adlayer of Cp on N-terminated ε-TaN(10-11), supercell area of 1.96 nm² / rev-vdW-DF2 (remark: not checked against measurements; a forced packing, past saturation) / adlayer formation energy per adsorbate at 4.1/nm², with gaseous CH4 and H2 as reference states: 4.61 eV
SiMe3(NMe2) adsorbed on bare W(110), coverage 0.88 per nm², intact / r²SCAN+rVV10 / substrate deformation energy E_def,sub: 0.14 eV / adsorbate strain energy (distortion/interaction analysis): 0.37 eV / interaction energy between the deformed adsorbate and the deformed surface: -1.89 eV / nonlocal dispersion contribution to the adsorption energy: -0.75 eV
polar orthorhombic (Pca21) ZrO2 with La on 6.25% of the cation sites and compensating vacancies on 1.56% of the O sites, with the dopants filling adjacent cation planes in turn, normal to the polar phase's c axis, stress-free, Zr30La2O63 cell / LDA (remark: not checked against measurements) / lattice constant a: 5.224 angstrom / lattice constant b: 5.057 angstrom / lattice constant c: 5.071 angstrom
non-crystalline InGaZnO4 formed by cooling at 270 kelvin per picosecond, H atom (neighbours Zn at 1.70 Å (which has 4 O); nearest O at 2.33 and 2.37 Å) with the most spin in its sphere at interstitial H (charge 0; as H on metal; nearest metals Zn at 1.7 Å, Ga at 2.4 Å, Zn at 2.5 Å, Ga at 2.8 Å and In at 3.0 Å) / HSE06 on r²SCAN geometries (remark: a learned potential made the glass; the structure isn't a minimum in HSE06; this form is never the stable one in HSE06) / s-orbital spin population in the atom's PAW sphere: 0.258 electrons
O vacancy near the amorphous Hf0.5Zr0.5O2/amorphous SiO2 interface, at a depth of 5.6 Å in amorphous Hf0.5Zr0.5O2 from interface 1, 3-fold coordinated by Zr / TASK (remark: one site in one model; shallow levels aren't counted; a lower structure may be missing) / q(E_F = E_VBM), a-Hf0.5Zr0.5O2: 2 e / q at E_F = E_CBM of amorphous Hf0.5Zr0.5O2: -2 e
gaseous ZrHCl2, name: dichlorohydridozirconium / ωB97M-V//ωB97X-D3(BJ) / positive-ion energy change on relaxing from the neutral's geometry: -0.39 eV
neutral Ti atom interacting with a neutral Rh atom in vacuum, zero of energy at infinitely separated atoms, lowest electronic state obtained / scalar-relativistic LDA (remark: not checked against measurements) / two-body interaction energy at 0.25 Å separation: 10153.1 eV / two-body interaction energy at 0.3 Å separation: 6716.2 eV / two-body interaction energy at 0.35 Å separation: 4492.4 eV / two-body interaction energy at 0.4 Å separation: 3133.1 eV / two-body interaction energy at 0.45 Å separation: 2252.0 eV / two-body interaction energy at 0.5 Å separation: 1656.2 eV
Sn(NMe2)4 adsorbed on bare Si0.5Ge0.5(100), with buckled dimers (p(2×2)), coverage 0.82 per nm², reacted: split into SnC6H18N3 (on Ge and Si) and C2H6N (on Si), 1 Sn-N bond opened / ωB97M-V//r²SCAN+rVV10 (remark: the same calculation in r2SCAN+rVV10 missed its lab check; one random arrangement of the alloy; other products may be lower) / reactive adsorption energy from the gas (negative if exothermic): -5.52 eV